formula	case	functional	remark	O 1s XPS binding energy shift (initial-state approximation) referenced to the mean of all O sites in the defect-free film [eV]	defect-induced initial-state shift in the O 1s binding energy of the same atom [eV]
a-InGaZnO₄ model prepared by cooling at 270 K/ps	O atom (bonded to 1 In, 2 Ga and 1 Zn; 3.55 Å from the defect) at interstitial H (charge -1; as H on metal; nearest metals In at 1.8 Å, In at 2.8 Å, Zn at 3.1 Å, Ga at 3.1 Å and Zn at 3.3 Å)	r2SCAN meta-GGA	not checked against measurements; a learned potential made the glass; usually not the lowest form at this charge; without the cell's charged background, about 0.2 eV higher per unit of positive charge; with the core hole its sign may differ	0.41	-0.06